DFT results

| formula | space group | method | result |
|---|---|---|---|
| Sr3InP3 | Cmce | r2SCAN+rVV10 | mean Bader charge (Sr) 1.44 e; mean Bader charge (In) 0.69 e; mean Bader charge (P) -1.67 e |
| Y2BC2 | I4/mmm | r2SCAN | mean Bader charge (Y) 1.78 e; mean Bader charge (B) 1.42 e; mean Bader charge (C) -2.49 e |